Computed values

Formula	Symmetry	Case	Theory	Remark	Result
Bi2OSBr2	P-4m2	-	PBE+D3(BJ)	-	unit cell dimension a 4.245 Å; c-axis lattice parameter 7.777 Å; mass density 7.415 g/cm^3; nearest-neighbor distance averaged over all atoms 2.810 Å
Cu2WS2Se2	Fmm2	at 6 gigapascals	MACE-MPA-0+D3(BJ) (machine-learned potential)	-	mean atomic volume 19.1 Å³ per atom
rutile MoO2	P42/mnm	-	DFT-LDA	doubtful: it includes the strain energy of another functional's geometry	relative energy vs. the Fd-3m polymorph -150.6 meV per atom
LaLuAl2O6	I-42m	-2% [110] uniaxial strain	DFT (PBE)	-	mean ε_trans 0.538 %